Calculated properties

Task: estimate the r2SCAN result for the (110) surface of LiMgPtSb in F-43m (9.1 Å film).
Answer: density of states within about 0.2 eV of the Fermi level 0.124 states/eV per atom

Task: estimate the r2SCAN result for a (110) slab of MgSc₃Pd₂ (about 12 Å thick, with Cd for the outermost Mg).
Answer: density of states within about 0.2 eV of the Fermi level 0.805 states/eV per atom

Task: estimate the N12 result for a (100)-oriented Pt₂Pd₂Ni₅ surface in C2/m (15.6 Å film).
Answer: density of states within about 0.2 eV of the Fermi level 1.621 states/eV per atom, spin polarisation near the Fermi level -60.54 % and largest spin moment on one atom 0.704 μB

Task: estimate the LDA result for a 2D sheet of VMoNbS₆ in Cm (2 layers).
Answer: density of states within about 0.2 eV of the Fermi level 0.428 states/eV per atom

Task: estimate the PBEsol result for the (001) surface of PtSn2 in P21/c (12.0 Å film).
Answer: density of states within about 0.2 eV of the Fermi level 0.385 states/eV per atom

Task: estimate the PBEsol result for a (101̄1)-oriented Co₂Ag surface in P3̄m1 (8.9 Å film).
Answer: density of states within about 0.2 eV of the Fermi level 0.925 states/eV per atom, spin polarisation near the Fermi level -61.62 % and largest spin moment on one atom 1.804 μB

Q: What does r2SCAN give for Mg₂Y₃Au₃In in Amm2?
A: The density of states within about 0.2 eV of the Fermi level is 0.648 states/eV per atom.

Task: estimate the HSE06 result for Pt₂PdIn₄ in R3̄m.
Answer: density of states within about 0.2 eV of the Fermi level 0.384 states/eV per atom

Q: What does r2SCAN give for the (110) surface of Nb5Te4 in I4/m (7.3 Å film)?
A: The density of states within about 0.2 eV of the Fermi level is 0.510 states/eV per atom.

Q: What does SG4 give for a (101̄0)-oriented MgScGa surface in P6̄2m (6.0 Å film)?
A: The density of states within about 0.2 eV of the Fermi level is 1.051 states/eV per atom.

Task: estimate the r²SCAN+rVV10 result for a (110)-oriented TaRu surface in Cmmm (9.0 Å film).
Answer: density of states within about 0.2 eV of the Fermi level 0.530 states/eV per atom

Task: estimate the HSE06 result for a (110)-oriented Pd₄Au₅ surface in I4/mmm (12.0 Å film).
Answer: density of states within about 0.2 eV of the Fermi level 0.306 states/eV per atom

Q: What does PBEsol give for a (0001) slab of TiCo₃ (about 8 Å thick, with Ta for the outermost Ti)?
A: The density of states within about 0.2 eV of the Fermi level is 0.914 states/eV per atom, the spin polarisation near the Fermi level is -60.61 % and the largest spin moment on one atom is 1.207 μB.

Q: What does r2SCAN give for a (110)-oriented Mg₂TiAu₃ surface in P4/mmm (8.9 Å film)?
A: The density of states within about 0.2 eV of the Fermi level is 0.554 states/eV per atom and the largest spin moment on one atom is 1.221 μB.

Q: What does HSE06 give for the (101) surface of Mg2Y3Sc in P4/mmm (13.9 Å film)?
A: The density of states within about 0.2 eV of the Fermi level is 1.022 states/eV per atom.

Task: estimate the LDA result for WMn₂Al in Fm3̄m.
Answer: density of states within about 0.2 eV of the Fermi level 0.896 states/eV per atom, mean Fermi velocity 2.352 10⁵ m/s, spin polarisation near the Fermi level -45.83 % and largest spin moment on one atom 0.521 μB